With DFT-LDA, we obtain for the intermetallic Ta$_{5}$W$_{6}$Mo(0 0 1) surface (space group Immm) (6.8 Å film) a D(E) averaged from about 0.2 eV below to about 0.2 eV above E$_{F}$ of 0.998 states/eV per atom.
Calculations on CrRu3 (space group Pmmn) with vdW-DF3-opt1 yield a D(E) averaged from about 0.2 eV below to about 0.2 eV above E$_{F}$ of 1.006 states/eV per atom.
Calculations on the (10-10) surface of Sc2Ir3Ga (space group P-3m1) (7.6 Å film) with r2SCAN+SOC yield a D(E) averaged from about 0.2 eV below to about 0.2 eV above E$_{F}$ of 0.552 states/eV per atom.
Calculations on the intermetallic CeAl(1 1 0) surface (space group Cmcm) (8.6 Å film) with GGA-PBEsol yield a D(E) averaged from about 0.2 eV below to about 0.2 eV above E$_{F}$ of 3.050 states/eV per atom, a near-E$_{F}$ spin polarization of 60.58 % and a highest spin magnetic moment among all atomic sites of 0.906 Bohr magnetons.
With HSE, we obtain for a (11-20)-oriented surface of tantalum molybdenum nitride (Ta$_{2}$MoN$_{3}$) (space group P-6m2) (5.8 Å film) a D(E) averaged from about 0.2 eV below to about 0.2 eV above E$_{F}$ of 0.437 states/eV per atom.
With HSE, we obtain for a (1 0 0)-oriented surface of yttrium cobalt aluminum carbide (YCo$_{2}$AlC) (space group Cmcm) (3.8 Å film) (remark: doubtful) a D(E) averaged from about 0.2 eV below to about 0.2 eV above E$_{F}$ of 0.338 states/eV per atom.
With r2SCAN+rVV10, we obtain for intermetallic Nb$_{4}$VMn$_{5}$ (space group P4/mmm) a D(E) averaged from about 0.2 eV below to about 0.2 eV above E$_{F}$ of 0.282 states/eV per atom.
With DFT-LDA, we obtain for a thin film exposing the (111) face of intermetallic AuGa$_{2}$ (about 10 Å thick, with Sb for the outermost Ga) a D(E) averaged from about 0.2 eV below to about 0.2 eV above E$_{F}$ of 0.337 states/eV per atom.
With optB88-vdW, we obtain for the (101) surface of Pt3Ag2 (space group I4/mmm) (8.3 Å film) a D(E) averaged from about 0.2 eV below to about 0.2 eV above E$_{F}$ of 0.879 states/eV per atom.
Calculations on the (100) surface of PtZn3 (space group I4/mmm) (9.3 Å film) with DFT-LDA yield a D(E) averaged from about 0.2 eV below to about 0.2 eV above E$_{F}$ of 0.277 states/eV per atom.
With GGA-PBEsol, we obtain for the intermetallic FePd$_{2}$Cu(1 1 0) surface (space group P4/mmm) (7.7 Å film) a D(E) averaged from about 0.2 eV below to about 0.2 eV above E$_{F}$ of 0.773 states/eV per atom and a highest spin magnetic moment among all atomic sites of 3.181 Bohr magnetons.
Calculations on intermetallic Pt$_{4}$AgZn$_{5}$ (space group P4/mmm) with GGA-PBEsol yield a D(E) averaged from about 0.2 eV below to about 0.2 eV above E$_{F}$ of 0.237 states/eV per atom, a G$_{VRH}$ of 67.88 GPa, a polycrystalline Young's modulus (Hill) of 180.3 GPa, a stiffness matrix element C11 of 300.3 GPa, a stiffness matrix element C12 of 94.25 GPa and a stiffness matrix element C13 of 145.8 GPa.
With r2SCAN+D3(BJ), we obtain for a (1 0 0)-oriented surface of hafnium nitride (Hf$_{5}$N$_{4}$) (space group I4/m) (10.6 Å film) a D(E) averaged from about 0.2 eV below to about 0.2 eV above E$_{F}$ of 0.473 states/eV per atom.
Calculations on intermetallic Hf$_{3}$PdNi$_{2}$Al$_{3}$ (space group P-62m) with GGA-PBEsol yield a D(E) averaged from about 0.2 eV below to about 0.2 eV above E$_{F}$ of 0.401 states/eV per atom.
With HISS, we obtain for the intermetallic NbW$_{2}$Mo$_{3}$(0 1 0) surface (space group Cmmm) (14.2 Å film) a D(E) averaged from about 0.2 eV below to about 0.2 eV above E$_{F}$ of 0.746 states/eV per atom.
Calculations on intermetallic Pt$_{3}$Pd$_{7}$ (space group C2/m) with MS-PBEl yield a D(E) averaged from about 0.2 eV below to about 0.2 eV above E$_{F}$ of 1.798 states/eV per atom.